Calculated properties

Q: What does r2SCAN meta-GGA give for Cu2CdSiO4 [I-42m]?
A: The formation energy is -1.5 eV per atom.